Calculated properties

According to r2SCAN, Ca3Ac2Sb3O14 (C2/m) has an ω_p of 1.04 eV, a root-mean-square Fermi velocity of 1.59 ×10⁵ m/s, a ρ_0λ product of 77.5 ×10⁻¹⁶ Ω m², a smallest principal plasma frequency of 0.32 eV, a maximum plasma frequency of 1.68 eV and a ρλ along the most favorable axis of 32.2 ×10⁻¹⁶ Ω m².